| Compound | Case | Functional | Remark | Result |
|---|---|---|---|---|
| fluorinated β-Ga2O3(010), with 2.9 terminal F and 8.7 bridging F per nm² | band of the Ga-F stretch of F bonded to Ga (4 modes per cell), slab model with a cell area of 1.4 nm² | r2SCAN+rVV10 | such values missed their lab check in r2SCAN+rVV10; noisy force constants | minimum harmonic wavenumber among the band's modes 674 cm-1; max. harmonic freq. in the band 683 cm-1; harmonic infrared absorption frequency for surface-normal polarisation 683 cm-1; harmonic frequency for in-plane polarization 674 cm-1 |
| α-cristobalite SiO2(101) with 4.9 single silanols per nm² | band of the O-H stretch of OH bonded to Si (3 modes per cell) at the reacting site after the step Hf-O-H* + ZrCl4 → Hf-O-ZrCl3* + HCl (earlier: HfCl4 binds at O-H and loses Cl as HCl, then H2O replaces the grafted group's Cl with OH, releasing HCl (three times)), 1.6 nm² cell | r2SCAN+rVV10 | such values missed their lab check in r2SCAN+rVV10; the product may have lower forms | minimum harmonic wavenumber among the band's modes 3748 cm-1; max. harmonic freq. in the band 3811 cm-1; harmonic infrared absorption frequency for surface-normal polarisation 3770 cm-1; harmonic frequency for in-plane polarization 3779 cm-1 |
| β-Si3N4(0001) functionalized with NH2 at 6.0/nm² and NH at 6.0/nm² | band of the C-H stretch of CH3 bonded to N (mixed with the symmetric C-H stretch of CH2 bonded to C and N; the 4th highest in wavenumber of 4 such; 2 modes per cell) at the reacting site after the step N-H* + Hf(NEtMe)4 → N-Hf(NEtMe)3* + HNEtMe, slab model with a cell area of 1.5 nm² | r2SCAN+rVV10 | such values missed their lab check in r2SCAN+rVV10; the product may have lower forms | minimum harmonic wavenumber among the band's modes 2895 cm-1; max. harmonic freq. in the band 2906 cm-1 |
| hydroxylated (10-10) face of wurtzite-phase ZnO with singly coordinated OH at 3.0 nm⁻², bridging OH at 3.0 nm⁻² and molecular H2O at 3.0 nm⁻² | band of the antisymmetric O-H stretch of hydrogen-bonded OH2 bonded to Zn (4 modes per cell), slab model with a cell area of 1.3 nm² | r2SCAN+rVV10 | such values missed their lab check in r2SCAN+rVV10 | minimum harmonic wavenumber among the band's modes 2972 cm-1; max. harmonic freq. in the band 2978 cm-1 |
| H-terminated Ge(100)-(2×1) (one H per dimer atom) | band of the bend of GeH bonded to three Ge (10 modes per cell) at the reacting site before the step Ge-H* + Hf(NEtMe)4 → Ge-Hf(NEtMe)3* + HNEtMe, slab model with a cell area of 1.3 nm² | r2SCAN+rVV10 | - | minimum harmonic wavenumber among the band's modes 540 cm-1; max. harmonic freq. in the band 563 cm-1 |
| clean AlAs(110) | band of the symmetric C-H stretch of CH3 bonded to C (3 modes per cell) at the reacting site after the step AsH2C(CH3)3(g) → AsHC(CH3)3* + H* (at two bonded surface atoms (bare Al and bare As)), slab model with a cell area of 1.4 nm² | r2SCAN+rVV10 | the product may have lower forms | minimum harmonic wavenumber among the band's modes 2973 cm-1; max. harmonic freq. in the band 2989 cm-1; harmonic infrared absorption frequency for surface-normal polarisation 2988 cm-1; harmonic frequency for in-plane polarization 2979 cm-1 |
| hydroxylated α-Al2O3(0001), with 15.3 bridging OH per nm² | band of the bend of CH bonded to two C (mixed with the bend of CH bonded to two C and Hf; the 7th highest in wavenumber of 7 such; 2 modes per cell) at the reacting site after the step O-H* + Hf(MeCp)2Me(OMe) → O-Hf(MeCp)2(OMe)* + CH4, 1.4 nm² cell | r2SCAN+rVV10 | such values missed their lab check in r2SCAN+rVV10; the product may have lower forms | minimum harmonic wavenumber among the band's modes 744 cm-1; max. harmonic freq. in the band 753 cm-1 |
| otherwise H-saturated 4H-SiC(11-20) surface | band of the bend of SiH bonded to three C (mixed with the motion of the slab's own bonds; skeletal bend at C bonded to four Si; the 2nd highest in wavenumber of 3 such; 8 modes per cell) at the reacting site after the step SiH4(g) → SiH3* + H* (at two bonded surface atoms (bare Si and bare C)), slab model with a cell area of 1.1 nm² | r2SCAN+rVV10 | the product may have lower forms; less sure, as it couples to atoms that were held | minimum harmonic wavenumber among the band's modes 781 cm-1; max. harmonic freq. in the band 874 cm-1 |